First-principles data

Co4Ga (I4/m, #87) was studied in r²SCAN, where its electrons per atom (filled shells, Co 3d) equals 7.8, its band centre from the Fermi level (filled shells, Co 3d) equals -2.73 eV, its electrons per atom (filled shells, Ga 4s) equals 1.3, its band centre from the Fermi level (filled shells, Ga 4s) equals -8.03 eV, its electrons per atom (filled shells, Ga 4p) equals 2.8 and its band centre from the Fermi level (filled shells, Ga 4p) equals -4.37 eV.
Within r2SCAN+U, Rb3TiF6 (P-1, #2) is found to have an electron mass (at 21° from [11−1]) of 41 m_e.
Within r²SCAN, Ni4ZnAl5 (P4/mmm, #123) is found to have a states at the Fermi level of 0.30 per eV per atom.
ScTiCo2 (Fm-3m, #225) was studied in r²SCAN, where its bulk modulus equals 129 GPa.
Ni(HSeO3)2·4H2O (C2/c) was studied in r2SCAN+U+rVV10, where its nearest neighbours (H–O) equals 0.98 Å, its nearest neighbours (Se–O) equals 1.68 Å and its nearest neighbours (Ni–O) equals 2.01 Å.
Within r²SCAN, V3W6Mo (P-1) is found to have a states at the Fermi level per eV per atom of its element (V 3d) of 0.59, a states at the Fermi level per eV per atom of its element (W 5d) of 0.25 and a states at the Fermi level per eV per atom of its element (Mo 4d) of 0.30.
Within r2SCAN+U, tusionite (MnSn(BO3)2) is found to have a field gradient Vzz (B) of 2.76 ×10²¹ V/m², a field gradient's asymmetry (B) of 0.00, a quadrupole coupling size (B) of 2.71 MHz, a highest NQR line (B) of 1.36 MHz, a field gradient Vzz (O) of -8.25 ×10²¹ V/m² and a field gradient's asymmetry (O) of 0.69.
EuAgSb (P63/mmc) was studied in r2SCAN+rVV10, where its unscreened plasma energy of free electrons equals 1.53 eV, its least unscreened plasma energy over polarisations equals 0.97 eV, its lowest plasmon equals 12.26 eV, its sunlight absorbed by an opaque piece equals 58 %, its daylight through a 10 nm film equals 20 % and its width of hyperbolic range equals 0.00 eV.